compound & case & theory & remark & quadrupole coupling C_Q of ¹⁷O [MHz] \\
\hline
a-InGaZnO4 model prepared by cooling at 270 K/ps & O atom (bonded to 1 In, 1 Ga and 1 Zn; to 2 In, 1 Ga and 1 Zn without the defect; 3.99 Å from the defect) at an O vacancy holding two H (charge +2; as one H on metal and a hydroxyl; the missing O was bonded to 2 Ga and 1 Zn; nearest metals Ga at 1.8 Å, Zn at 1.9 Å, Ga at 2.4 Å, In at 2.8 Å and Zn at 3.6 Å) & HSE06 on r2SCAN geometries & such values missed their lab check; a learned potential made the glass; includes a lasting rearrangement of the glass & 4.22 \\